Within HSE06, LiMnVO4 (space group Cmcm) is found to have a calculated E_gap of 3.53 eV. Al11PtLa (space group C2/m, #12) was studied in r²SCAN, where its number of 3p electrons per aluminum atom in filled states equals 2.1 and its EF-referenced center of mass of the occupied Al 3p partial DOS equals -4.35 eV.